DFT results

According to r2SCAN, an O vacancy (charge +1; the missing O was bonded to 1 In and 3 Zn; nearest metals In at 1.9 Å, Zn at 2.2 Å, Zn at 2.5 Å, Zn at 2.5 Å and In at 3.3 Å) in amorphous In-Zn-O with In:Zn = 1:3 (remark: not checked against measurements; a learned potential made the glass; it may ionize in a larger cell; this form is never the stable one in HSE06) has an rms EPR linewidth ΔB_rms (whole pattern, In, Ga and H hyperfine structure) of 296.0 mT, a standard deviation of the full EPR spectrum due to In, Ga and H hyperfine splittings excluding the largest-contributing nucleus of 45.3 mT and a fractional spin participation ratio in a supercell of approximately 150 atoms of 0.088.